[r²SCAN+rVV10] clean Co(0001) surface, reaction [C5H14NSi]* + HfCl4 → Cl* + [C5H14NSi]HfCl3* at a full inhibitor layer of (dimethylamino)trimethylsilane (bound by SiMe3(NMe2) → SiC5H14N* + ½ H2; 2.0 per nm²), 1.47 nm² cell: Bader net atomic charge of the reacting Co at the saddle point = 0.09 e, Bader net atomic charge of the reacting N at the saddle point = -1.46 e, Bader net atomic charge of the reacting Hf at the saddle point = 2.16 e, Bader net atomic charge of the reacting Cl at the saddle point = -0.65 e